First-principles data

monoclinic FeNbO6Sr2 (P21/c), (010) surface, d_slab = 8.3 Å by hybrid DFT (HSE06) (remark: not the ground state) => electron affinity 3.72 eV
tetragonal CdGeN2 (I-42d), (110) surface, d_slab = 5.2 Å by hybrid DFT (HSE06) => electron affinity 3.97 eV
rhombohedral Cd4MgS5 (R3m), (11-20) surface, d_slab = 6.2 Å by EV93 => electron affinity 3.32 eV
perovskite LaO3Y, (100) surface, d_slab = 6.0 Å by DFT (r2SCAN) => electron affinity 1.91 eV
triclinic Al2AsIn2Sb3 (P1), (010) surface, d_slab = 6.6 Å by hybrid DFT (HSE06) => electron affinity 4.51 eV
rhombohedral F6KP (R-3), (11-20) surface, d_slab = 11.0 Å by vdW-DF-cx => electron affinity 1.23 eV
Ga6Se5S, neutral Se vacancy (site 4 of 5) in a sheet, 36-atom cell by GAM (remark: doubtful) => electron affinity 4.39 eV
trigonal AlBaF6Li (P312), (11-20) surface, d_slab = 10.3 Å by DFT-LDA => electron affinity 2.21 eV
orthorhombic Al3In2Sb5 (Imm2), (010) surface, d_slab = 11.1 Å by hybrid DFT (HSE06) => electron affinity 3.92 eV
rhombohedral S2SeTe2Zn5 (R3m), (11-20) surface, d_slab = 8.1 Å by DFT (PBEsol) => electron affinity 3.53 eV
monoclinic HfSSe (C2/c), isolated sheet, layer count 2 by rev-vdW-DF2 => electron affinity 5.27 eV
cubic Br6PoRb2 (Fm-3m), (111) surface, d_slab = 18.7 Å by TASK => electron affinity 3.14 eV